First-principles data

formula	space group	case	theory	remark	result
t-Hf$_{0.5}$Zr$_{0.5}$O$_2$:La (P42/nmc) with 6.25% La on the cation sublattice and 1.56% charge-compensating V_O on the O sublattice	-	on a (001) polar-phase template at -2% epitaxial strain, in its own energetically favored orientation, one Hf$_{15}$Zr$_{15}$La$_2$O$_{63}$ quasirandom configuration	DFT (PBEsol)	the same calculation in r2SCAN+rVV10 missed its lab check	ε$_r$^S (static, mean) 47.6; ε$_⊥$ at constant strain (4-fold axis in-plane) 57.1; smallest principal value of ε$_r$^S (static) 22.5; intermediate principal static κ at fixed strain 54.9; highest principal static k value at fixed strain 65.3
fcc Au Σ3 [1-10] ATGB with (441)/(225) planes	-	-	DFT (r2SCAN)	this method missed its lab check	excess energy of the grain boundary per unit area 0.153 J/m²; areal excess volume 0.15 Å
one F atom replacing one O atom in a-InGaZnO$_4$ at a reduced density of 5.53 g/cm³	-	O site with Ga–O = 1.81 Å, Zn–O = 1.92 Å and In–O = 2.13 Å before defect formation	DD-PBE0	a learned potential made the glass; not checked against measurements; one site in one model	incorporation energy of ½F$_2$ into the O vacancy (initial charge 0, final charge +1, Fermi energy at the CBM, negative if exothermic) -3.42 eV; incorporation energy of ½F$_2$ into the O vacancy (initial charge +2, final charge +1, Fermi energy at the CBM, negative if exothermic) -5.56 eV
Ta (tantalum)	No. 229	compression ∥ [110], all other σ$_{ij}$ = 0	DFT (r2SCAN)	-	true compressive stress at 0.8% compression 1.43 GPa; true compressive stress at 2% compression 3.64 GPa; true compressive stress at 4% compression 6.98 GPa; true compressive stress at 6% compression 9.22 GPa; true compressive stress at 8% compression 10.8 GPa; true compressive stress at 10% compression 12.5 GPa
gas-phase electron-impact dissociative ionization ZrOBr$_2$ + e⁻ → Br⁺ + ZrOBr + 2e⁻	-	-	B2GP-PLYP-D3(BJ)//ωB97X-D3(BJ)	not checked against measurements	thermochemical threshold E$_{th}$(0 K) 16.14 eV
the reaction chain-C6* → CCCCC* + C* on Ir(211)	-	chain-C6: a chain of bare carbon atoms	RPBE//rev-vdW-DF2	not checked against measurements	ΔE of reaction with adsorbates at infinite separation -0.82 eV
isolated slab with 6 metal-atom layers built from bulk ferroelectric Pca21 HfO$_2$ in the (100) orientation	-	polar axis ∥ c, double-sided H$_2$O adsorption at 2 per 25 Å² per face	LDA on r2SCAN+rVV10 geometries	the same calculation in r2SCAN+rVV10 missed its lab check	surface energy per unit area (mean of both faces, relative to the crystal and free H2O at 0 K) -0.48 J/m²; adsorption energy per H$_2$O relative to the bare film (negative if favorable) -1.888 eV
dissociative ionization of gaseous MnI(CO)$_5$ by electron impact to give MnI(CO)$_4$ + CO⁺ + 2 e⁻	-	-	ωB97M-V//ωB97X-D3(BJ)	not checked against measurements	thermochemical threshold E$_{th}$(0 K) 15.43 eV
Ni solute at the Σ5(210)[001] STGB in fcc Ag	-	lowest-energy site, one solute atom per 0.75 nm²	DFT (r2SCAN)	-	shortest Ni–Ag interatomic distance involving the solute 2.57 Å; Ni solute charge from Bader analysis 0.01 e; μ$_{Hirshfeld}$(Ni solute) 0.00 μ_B; nickel solute atomic volume from Voronoi analysis 14.6 Å3
C	Fd-3m	interstitial Mg, neutral, 1e20 defects/cm³	r2SCAN + T-matrix and Boltzmann transport	this method missed its lab check	phonon thermal conductivity degradation (T = 300 K) 80 %; increase in thermal resistivity at 300 K 1.7 m K/kW
amorphous Al$_2$O$_3$ with 7.2 OH/nm²	-	reaction O-H* + SiMe3Cl → O-SiMe3* + HCl (SiMe3Cl = chlorotrimethylsilane), 1.11 nm² supercell	optB88-vdW//r2SCAN+rVV10	not checked against measurements; one patch of a glass that a learned potential made; other bonds change too; the slab has a lower form	reaction energy to the adsorbed products, relative to the separated reactants -0.82 eV; reaction energy to the fully separated products, referenced to the separated reactants -0.46 eV; gaseous product desorption energy 0.36 eV
amorphous oxide of In and Ga in the atomic ratio 2:1	-	O atom (of a hydroxyl; neighbours In at 2.10 Å (which has 6 O), In at 2.17 Å (5 O); H at 0.966 Å; 0.97 Å from the defect) at interstitial H (charge -1; as a hydroxyl; nearest metals In at 2.4 Å, In at 2.5 Å, In at 2.6 Å, Ga at 2.8 Å and In at 3.1 Å)	LAK ΔSCF on r2SCAN geometries	a learned potential made the glass; the structure isn't a minimum in HSE06; it may ionize in a larger cell; metals trap two of the electrons, and in HSE06 such forms are almost never as stable as charge +1; without the cell's charged background, about 0.2 eV higher per unit of positive charge	XPS chemical shift ΔE$_b$ of the O 1s level relative to its mean in the defect-free film 0.30 eV
t-HfO$_2$:Ba (P42/nmc) with 6.25% Ba on the cation sublattice and 3.12% charge-compensating V_O on the O sublattice	-	on a (001) polar-phase template at 0% epitaxial strain, in its own energetically favored orientation, one Hf$_{30}$Ba$_2$O$_{62}$ quasirandom configuration	r2SCAN+rVV10	the tetragonal cell is distorted, and is tetragonal only on average	effective coordination number of barium 7.5; d$_{mean}$(Ba), bond length 2.613 Å; effective coordination number of hafnium 6.5; d$_{mean}$(Hf), bond length 2.128 Å; effective coordination number of oxygen 3.3; d$_{mean}$(O), bond length 2.133 Å
MoP (molybdenum phosphide)	No. 187	unsupported (10-10) film with a thickness of 0.84 nm, made, non-symmetric slab, 6 layers of atoms, phosphorus-terminated upper face decorated with ordered hydrogen adatoms at an areal density of 9.7 nm⁻²	DFT (r2SCAN)	-	density of states at the Fermi energy per conductor atom 0.664 states/(eV atom)
Mo(110) with one threefold-site O atom per two top-layer Mo atoms (2×1 periodicity)	-	O atom (bonded to C, and to 2 Mo of the surface) of intact adsorbed EtCOOH, at a coverage of 0.89/nm²	PBEsol ΔSCF on r2SCAN+rVV10 geometries	not checked against measurements	core-level O 1s binding-energy shift (relative to O bonded to C in gaseous EtCOOH, after adding the adsorbate-free surface's work function) -0.03 eV
amorphous Ga-Zn oxide (Ga:Zn = 2:1)	-	O atom (bonded to 1 Ga and 2 Zn; 3.28 Å from the defect) at an O vacancy (charge +2; the missing O was bonded to 3 Ga; nearest metals Ga at 2.2 Å, Ga at 2.2 Å, Ga at 2.8 Å, Ga at 3.3 Å and Zn at 3.4 Å)	LAK on r2SCAN geometries	such values missed their lab check; a learned potential made the glass; includes a lasting rearrangement of the glass	¹⁷O quadrupolar coupling constant C_Q -4.00 MHz
amorphous Si$_3$N$_4$ bearing 4.3 NH$_2$ groups and 4.3 NH groups per square nanometer	-	C atom (bonded to 2 H, C and Al; one of 3 alike) of intact adsorbed AlEt3, at a coverage of 0.86/nm²	r2SCAN ΔSCF on r2SCAN+rVV10 geometries	its lab check passed, but had no case like this; one small patch, and a learned potential made the glass; the surface is metastable, as it has a lower form	E$_B$(C 1s) (adsorbate-free surface E$_{vac}$ = 0, calibrated to one experimental line) 286.88 eV
C$_2$H$_6$* dissociation to C$_2$H$_5$* + H* on the RhAl(110) surface exposing both Al and Rh	-	-	RPBE//rev-vdW-DF2	not checked against measurements	ΔE of reaction with adsorbates at infinite separation 0.58 eV
amorphous SiO2 with 4.1 OH per nm²	-	isopropoxodimethylaluminium adsorbed on a full inhibitor layer of acetic acid (bound by AcOH + OH* → C2H3O2* + H2O; 3.4 per nm²), less one molecule per cell,, 1.45 nm² cell	transition-state theory on r2SCAN+rVV10	not checked against measurements; one patch of a glass that a learned potential made; the slab has a lower form; with estimated vibrations	Arrhenius activation energy for molecular desorption (250 °C) 1.40 eV; log10 of the prefactor of molecular desorption in s⁻¹ at 250 °C 20.2; base-10 logarithm of the rate constant for desorption of the intact molecule in s⁻¹ at 150 °C 3.5; base-10 logarithm of the rate constant for desorption of the intact molecule in s⁻¹ at 250 °C 6.7; base-10 logarithm of the rate constant for desorption of the intact molecule in s⁻¹ at 350 °C 8.9
the reactant complex of the gas-phase protolysis MoO2F2 + N2H4 → MoO2(NH2NH)F + HF	-	singlet	ωB97M-V//ωB97X-D3(BJ)	not checked against measurements	relative enthalpy at 298 K (vs. separated reactants) -96.1 kJ/mol
gas-phase electron-impact dissociative ionization WHF$_3$ + e⁻ → F⁺ + WHF$_2$ + 2e⁻	-	-	r2SCAN-D4//ωB97X-D3(BJ)	not checked against measurements; a ground state's spin is unsure	thermochemical threshold E$_{th}$(0 K) 23.19 eV
gaseous SiMe2(OMe)	-	name: methoxodimethylsilicon	r2SCAN-D4//ωB97X-D3(BJ)	not checked against measurements	vertical IE 7.25 eV; adiabatic ionization energy 6.08 eV; EA_vert 0.18 eV; adiabatic electron affinity (AEA) 0.78 eV; anion VDE 1.36 eV
SiN on the mixed aluminum/scandium-terminated Al$_3$Sc (111) surface	-	-	rev-vdW-DF2	-	closest N(ads)–Al(surf) contact 1.94 Å; closest N(ads)–Sc(surf) contact 2.08 Å; closest Si(ads)–Al(surf) contact 2.60 Å; nitrogen–silicon bond length in the adsorbate 1.82 Å
an O vacancy in amorphous In2O3	-	180-atom sample no. 3, Fermi level at the conduction band minimum, against ½O2	HSE06 (relaxed in HSE06)	a learned potential made the glass; not checked against measurements	formation energy at the most stable site in charge state +2 1.43 eV; formation energy at the most stable site in charge state 0 2.39 eV